Calculations on a neutral Al-on-Sc antisite defect (site 2 of 2) in rhombohedral ordered ScGa0.5Al0.5O3 (R3, no. 146) (vs. pure elements, 40 atoms/cell) with PBEsol yield a formation energy of 1.52 eV.
With r²SCAN+D3(BJ), we obtain for a neutral Si vacancy (4-fold site) in orthorhombic Ge1 N4 Si2 (Imma, no. 74) (vs. pure elements, 56 atoms/cell) a formation energy of 11.20 eV.
Calculations on a neutral S vacancy (site 1 of 3) in Mo4S3Se5 (P3m1) (36-atom cell, from the pure elements) with r²SCAN+D3(BJ) yield a formation energy of 3.52 eV.
With PBE, we obtain for a neutral S vacancy in rock-salt magnesium sulphide (Fm-3m, no. 225) (supercell size: 54 atoms, chemical potential limit: Mg-rich) a formation energy of 1.29 eV.
Calculations on a neutral P-on-Al antisite defect in tetragonal ordered In0.5Al0.5P (P-4m2, no. 115) (vs. pure elements, 32 atoms/cell) with r²SCAN+rVV10 yield a formation energy of 3.53 eV.
Calculations on a neutral O vacancy in rhombohedral magnesium hafnate (R3c, no. 161) (vs. pure elements, 40 atoms/cell) with PW91 (remark: doubtful: it includes the strain energy of another functional's geometry) yield a formation energy of 6.88 eV.
Calculations on neutral F in an interstitial position in wurtzite cadmium(II) sulfide (supercell size: 36 atoms, chemical potential limit: Cd-rich) with LDA (remark: doubtful: it includes the strain energy of another functional's geometry) yield a formation energy of -1.98 eV.
Calculations on a neutral C vacancy (next to 2 Hf and 4 Ti) in tetragonal C1 Hf1 N1 Ti1 (I-4m2, no. 119) (vs. pure elements, 32 atoms/cell) with r2SCAN yield a formation energy of 1.43 eV.